Calculated properties

- Ca5Zr3Ge7TeO28 (P2/m): r2SCAN electronic contribution to the dielectric constant from r2SCAN 4.14
- MoBiSmO5 (P-1, #2): r2SCAN+rVV10 (remark: 4f moments left out) magnetic moment 0.00 μB/atom
- MoCu2O5 (C2/m, #12): r2SCAN+U magnetic moment 0.00 μB/atom
- MoFeMn2O6 (P1, #1): r2SCAN+U density 5.38 g/cc, E_hull (compound itself excluded from the hull) 68 meV atom⁻¹
- Mn2Gd2O7 (Fd-3m, #227): r2SCAN+U formation energy -2.83 eV atom⁻¹
- Nb5ZrC5 (C2/m, #12): r2SCAN G 166 GPa, Young's modulus (Y) 409 GPa
- Sn3Ta2Hf (Amm2, #38): r2SCAN atomic volume 20.8 Å3/atom
- LaAl3Te6 (Cc): r2SCAN+rVV10 magnetic moment 0.00 μB/atom
- Tl2S (P63/mmc, #194): r2SCAN+rVV10 vacuum potential step across an isolated monolayer 0.00 eV
- Cu4Ru2Si (Cm, #8): r2SCAN density 9.47 g/cc, E_hull (compound itself excluded from the hull) 51 meV atom⁻¹, density of states at the Fermi level 0.34 per eV per atom
- Ge2ON2 (Cc, #9): HSE06 calculated energy band gap 3.24 eV
- ZrIn2SrN4 (I-42m, #121): r2SCAN density 5.74 g/cc, E_hull (compound itself excluded from the hull) 143 meV atom⁻¹, E_coh 4.62 eV atom⁻¹